Simulation summary

crystal; space group; system; expt.; method; result
Ni2Pd7Sb; P4/nmm, no. 129; -; -; DFT-r2SCAN; "crystal density 11.17 g/cc; signed distance to the hull of all other phases (positive above) 51 meV per atom; cohesive energy per atom 4.20 eV per atom; electronic DOS g(EF) 0.79 per eV per atom"
ScMn3Si; Fm-3m; -; -; DFT-r2SCAN; "crystal density 5.18 g/cc; signed distance to the hull of all other phases (positive above) 92 meV per atom; cohesive energy per atom 3.99 eV per atom; electronic DOS g(EF) 0.35 per eV per atom"
PdAgGa2; P4/nmm; -; -; DFT-r2SCAN; "crystal density 8.77 g/cc; signed distance to the hull of all other phases (positive above) 38 meV per atom; cohesive energy per atom 3.47 eV per atom; electronic DOS g(EF) 0.32 per eV per atom"
Th3Ga2P2; R-3m, no. 166; -; -; DFT-r2SCAN; "crystal density 8.86 g/cc; signed distance to the hull of all other phases (positive above) 20 meV per atom; cohesive energy per atom 5.62 eV per atom; electronic DOS g(EF) 0.48 per eV per atom"
In2WN4; Fd-3m, no. 227; no spin; -; DFT-r2SCAN; "crystal density 8.68 g/cc; cohesive energy per atom 4.73 eV per atom"
Ba3Sn3Bi4; R3m, no. 160; -; -; DFT-r2SCAN; "crystal density 5.96 g/cc; signed distance to the hull of all other phases (positive above) 191 meV per atom; cohesive energy per atom 3.00 eV per atom"
KCN; P1, no. 1; -; KCN (Fm-3m): density 1.5 g/cm³ (298 K); DFT-r2SCAN; "crystal density 1.63 g/cc; signed distance to the hull of all other phases (positive above) 170 meV per atom; cohesive energy per atom 4.75 eV per atom"
Fe6CoRh4Ga; P2/m, no. 10; -; -; DFT-r2SCAN; "crystal density 9.40 g/cc; cohesive energy per atom 5.06 eV per atom; electronic DOS g(EF) 0.32 per eV per atom"
CoPt2Te4; C2/m, no. 12; no spin; -; r2SCAN+rVV10; "crystal density 10.09 g/cc; cohesive energy per atom 4.10 eV per atom; electronic DOS g(EF) 0.445 per eV per atom"
YTi15O24; R-3; -; -; r2SCAN+U; "crystal density 4.39 g/cc; signed distance to the hull of all other phases (positive above) 19 meV per atom"
BaYO(BO3); P-6m2, no. 187; -; -; DFT-r2SCAN; "crystal density 4.98 g/cc; signed distance to the hull of all other phases (positive above) 53 meV per atom; cohesive energy per atom 6.67 eV per atom"
LiYTe2; P2/m, no. 10; -; -; DFT-r2SCAN; "crystal density 4.67 g/cc; cohesive energy per atom 4.08 eV per atom"